MgZnO$_2$ [R-3m, rhombohedral]
functional: r²SCAN
magnetic moment per atom: 0.00 Bohr magnetons per atom

Hf2Ru3As2 [R3m]
functional: r2SCAN+rVV10
mass per unit volume: 11.77 g/cm3
E$_{hull}$ (compound itself excluded from the hull): 116 meV/atom
cohesive energy E$_c$: 6.29 eV per atom
density of states at the Fermi energy: 0.03 per eV per atom

Zr$_2$HCl$_2$ [C2/m, monoclinic]
functional: optB86b-vdW
mean atomic volume: 17.9 Å³ per atom

Sc$_6$Ru$_7$Al$_{16}$ [Fm-3m, cubic]
functional: r2SCAN, for the best-conducting or the mean polarisation
remark: above a zero of ε1 at 0.53 eV that is too damped to count
E$_{pl}$ of the lowest plasmon mode (best-conducting or average polarization): 18.55 eV

LiMgH$_3$ [R3c, rhombohedral]
functional: r²SCAN
formation energy per atom: -0.34 eV per atom

KSm$_2$CuSe$_4$ [Cmcm, orthorhombic], temperature: 300
functional: Boltzmann equation in PET-OMat, on a structure that the potential relaxed and DFT didn't
MLIP-BTE fraction of phonon thermal conductivity arising from intermode tunneling at room temperature: 14 %
Γ$_{4ph}$/Γ$_{total}$ of heat-carrying modes (300 K, BTE, ML potential): 17 %
phonon MFP at 50% of cumulative κ$_L$ at room temperature from the Boltzmann transport equation with an MLIP: 18.5 nm

wolframite indium tantalate, temperature: 300, bands: hse06, carriers: holes, doping: 19
functional: strained cells' levels (r2SCAN, without spin-orbit coupling)
deformation potential constant for holes: 1.9 eV

Sr$_3$MoO$_6$ [R-3, rhombohedral]
functional: r²SCAN
mass per unit volume: 5.08 g/cm3
E$_{hull}$ (compound itself excluded from the hull): 33 meV/atom
cohesive energy E$_c$: 5.65 eV per atom

Rb$_6$HgSe$_4$ [P6$_3$mc, hexagonal]
functional: an optimally tuned hybrid with spin-orbit coupling
calculated band gap: 2.97 eV

LiBaLuSe3 [Cmcm]
functional: r2SCAN+rVV10
minimum over directions of the lattice thermal conductivity (LTC) at room temperature using r²SCAN with a dispersion correction: 1.70 W/m·K
mode-averaged phonon linewidth normalized by frequency at room temperature in r2SCAN with van der Waals corrections: 1.2 %
maximum-to-minimum directional phonon thermal conductivity ratio at room temperature from vdW-corrected r²SCAN: 1.9
phonon mean free path at 50% cumulative lattice thermal conductivity at room temperature (BTE, r2SCAN): 21.7 nm
κ$_L$ (avg., isotopically pure, 300 K, r2SCAN-BTE): 2.44 W/m·K
τ$_{4ph}$⁻¹/τ$_{tot}$⁻¹ for heat-carrying modes (r2SCAN-BTE, T = 300 K): 8 %

ScZn$_3$P$_3$ [R3m, rhombohedral]
functional: r²SCAN
mean atomic volume: 18.2 Å³ per atom

Ba$_2$AsI [R-3m, rhombohedral]
functional: r2SCAN+rVV10
pressure coefficient of the mean refractive index: 35.18 10⁻³ per GPa
maximum stress-optic coefficient: 16.67 per TPa
maximum acousto-optic figure of merit M$_2$ for longitudinal waves: 57.17 10⁻¹⁵ s³/kg
highest value of the Brillouin figure n⁷p²/(ρv): 885 10⁻⁹ m² s/kg